Calculated properties

MgSc2F8 (C2/m) was studied in r2SCAN + spin-orbit coupling, where its valence spin splitting equals 0.00 meV, its valence spin splitting coefficient α equals 0.00 eV Å, its conduction spin splitting equals 0.00 meV and its conduction spin splitting coefficient α equals 0.00 eV Å. MgSb₂Te₄ (#166) was studied in r2SCAN + spin-orbit coupling, where its valence spin splitting equals 0.00 meV, its valence spin splitting coefficient α equals 0.00 eV Å, its conduction spin splitting equals 0.00 meV and its conduction spin splitting coefficient α equals 0.00 eV Å. BaZr₄As₆O₂₄ (#148) was studied in r2SCAN + spin-orbit coupling, where its valence spin splitting equals 0.00 meV, its valence spin splitting coefficient α equals 0.00 eV Å, its conduction spin splitting equals 0.00 meV and its conduction spin splitting coefficient α equals 0.00 eV Å. Within r2SCAN + spin-orbit coupling, BeCdTe₂ (#8) is found to have a valence spin splitting of 9 meV, a valence spin splitting coefficient α of 0.42 eV Å, a conduction spin splitting of 0.00 meV and a conduction spin splitting coefficient α of 0.08 eV Å.